Compound  Space group  Case  Method  Remark  Result
CaPb2  No. 194  biaxially strained by -2% in the (0001) plane  PET-OMat-S (machine-learned potential)  -  energy relative to the unstrained structure 7.825 meV per atom; mean in-plane stress σ∥ (positive = tensile) -2.009 GPa
TaMoC2  No. 166  biaxially strained by +3.6% in the (10-10) plane  DFT-LDA  doubtful: it includes the strain energy of another functional's geometry  energy relative to the unstrained structure 64.61 meV per atom
rock-salt silver chloride  No. 225  biaxially strained by -1.5% in the (110) plane  DFT (PBEsol)  -  energy relative to the unstrained structure 1.126 meV per atom; mean in-plane stress σ∥ (positive = tensile) -0.570 GPa
Ti2CSi  No. 166  biaxially strained by -0.75% in the (10-10) plane  MACE-MPA-0 (machine-learned potential)  -  energy relative to the unstrained structure 1.145 meV per atom; mean in-plane stress σ∥ (positive = tensile) -1.878 GPa
diamond (carbon)  -  +3.6% shear, axes [110] and [001]  SCC-DFTB (tight binding)  -  energy relative to the unstrained structure 14.52 meV per atom; σ_shear 22.96 GPa
cubic double perovskite barium iron molybdate  -  -0.75% uniaxial deformation along [111]  PET-OMat-S (machine-learned potential)  -  energy relative to the unstrained structure 0.408 meV per atom; uniaxial stress σ (positive in tension) -1.241 GPa
tetragonal BaTiO3  P4mm  -3.6% biaxial strain in the (001) plane  RPBE  -  energy relative to the unstrained structure 17.63 meV per atom; mean in-plane stress σ∥ (positive = tensile) -4.478 GPa
SiGe  Pmma  +1.8% shear strain between [010] and [100]  Tersoff (force field)  -  energy relative to the unstrained structure 0.891 meV per atom; σ_shear 0.745 GPa
InAl2P3  No. 156  biaxially strained by -2.4% in the (0001) plane  PET-OMAD-S (machine-learned potential)  -  energy relative to the unstrained structure 12.94 meV per atom; mean in-plane stress σ∥ (positive = tensile) -4.035 GPa
Cs2AgSbCl6 double perovskite  Fm-3m  +3.6% shear strain between [110] and [001]  PET-OMAD-S (machine-learned potential)  -  energy relative to the unstrained structure 1.031 meV per atom; σ_shear 0.313 GPa
Al2SeS  -  2D slab, in-plane εxx = εyy = +2%  r2SCAN meta-GGA  -  energy relative to the unstrained structure 6.915 meV per atom; mean in-plane stress (σxx + σyy)/2 (negative in compression) 2.030 N/m
Zr2GeSiO8  I-4  -2% biaxial strain in the (001) plane  rigid-ion Morse (force field)  -  energy relative to the unstrained structure 16.45 meV per atom; mean in-plane stress σ∥ (positive = tensile) -13.25 GPa
SrMg3  No. 194  biaxially strained by +1.5% in the (0001) plane  MACE-MPA-0 (machine-learned potential)  -  energy relative to the unstrained structure 1.354 meV per atom; mean in-plane stress σ∥ (positive = tensile) 0.469 GPa
SnSi4C  No. 156  biaxially strained by -1.6% in the (0001) plane  DFT (PBEsol)  doubtful  energy relative to the unstrained structure 2.511 meV per atom
nickel(II) oxide  No. 166  (0001) plane strained biaxially by +3%, remaining dimensions unchanged  rigid-ion Morse (force field)  -  energy relative to the unstrained structure 21.90 meV per atom; mean in-plane stress σ∥ (positive = tensile) 11.82 GPa
In3As2Sb  No. 156  +1.5% uniaxial deformation along [11-20]  PET-OMat-S (machine-learned potential)  -  energy relative to the unstrained structure 1.073 meV per atom; uniaxial stress σ (positive in tension) 0.769 GPa
Mg5Cd2O7  C2/m  -3% biaxial strain in the (001) plane, other dimensions held  PET-OMat-S (machine-learned potential)  -  energy relative to the unstrained structure 22.30 meV per atom; mean in-plane stress σ∥ (positive = tensile) -11.72 GPa
CuPt-ordered InGaAs2  R3m  -1.5% biaxial strain in the (0001) plane, other dimensions held  PET-OMAD-S (machine-learned potential)  -  energy relative to the unstrained structure 5.195 meV per atom; mean in-plane stress σ∥ (positive = tensile) -2.219 GPa
SnSi3C4  No. 215  -3.6% uniaxial deformation along [111]  PBE+D3  -  energy relative to the unstrained structure 21.62 meV per atom; uniaxial stress σ (positive in tension) -16.63 GPa
NbSi6C7  No. 160  biaxially strained by +1% in the (0001) plane  CHGNet 0.3.0 (machine-learned potential)  -  energy relative to the unstrained structure 2.123 meV per atom; mean in-plane stress σ∥ (positive = tensile) 3.119 GPa
2H-SiC  P63mc  +3% biaxial strain in the (0001) plane  DFT (PBE)  -  energy relative to the unstrained structure 31.69 meV per atom; mean in-plane stress σ∥ (positive = tensile) 15.43 GPa
Ag7In3  P3m1  -1.5% biaxial strain in the (0001) plane  DFT-LDA  doubtful  energy relative to the unstrained structure 4.824 meV per atom
Pb5Se3Te2  No. 12  biaxially strained by +1% in the (001) plane  GFN1-xTB (tight binding)  -  energy relative to the unstrained structure 2.357 meV per atom; mean in-plane stress σ∥ (positive = tensile) 1.369 GPa
Cs2SnBr3I3  No. 42  biaxially strained by +2.25% in the (001) plane  DFT (PBE)  -  energy relative to the unstrained structure 1.203 meV per atom; mean in-plane stress σ∥ (positive = tensile) 0.194 GPa
TiSnSe4  -  2D slab, in-plane εxx = εyy = +2.4%  PET-OMat-S (machine-learned potential)  -  energy relative to the unstrained structure 9.300 meV per atom; mean in-plane stress (σxx + σyy)/2 (negative in compression) 1.445 N/m
Pb4SnTe5  No. 12  biaxially strained by +1% in the (100) plane  DFT (PBEsol)  -  energy relative to the unstrained structure 1.419 meV per atom; mean in-plane stress σ∥ (positive = tensile) 0.701 GPa
WMo4  No. 69  biaxially strained by +2% in the (001) plane  EAM (force field)  -  energy relative to the unstrained structure 17.32 meV per atom; mean in-plane stress σ∥ (positive = tensile) 8.510 GPa
GaIn6P7  No. 160  biaxially strained by -0.8% in the (0001) plane  GFN1-xTB (tight binding)  -  energy relative to the unstrained structure 1.285 meV per atom; mean in-plane stress σ∥ (positive = tensile) -0.996 GPa
SnSiO4  No. 65  biaxially strained by -1% in the (001) plane  SevenNet-l3i5 (machine-learned potential)  -  energy relative to the unstrained structure 2.202 meV per atom; mean in-plane stress σ∥ (positive = tensile) -3.475 GPa
A-type lanthana  -  biaxially strained by +1% in the (0001) plane  PW91  -  energy relative to the unstrained structure 2.399 meV per atom; mean in-plane stress σ∥ (positive = tensile) 2.267 GPa
Ta9Co2S6  No. 189  biaxially strained by +0.75% in the (0001) plane  SevenNet-0 (machine-learned potential)  -  energy relative to the unstrained structure 0.525 meV per atom; mean in-plane stress σ∥ (positive = tensile) 0.591 GPa
D022 NbAl3  I4/mmm  +0.75% shear strain between [110] and [001]  PET-OMat-S (machine-learned potential)  -  energy relative to the unstrained structure 0.286 meV per atom; σ_shear 0.748 GPa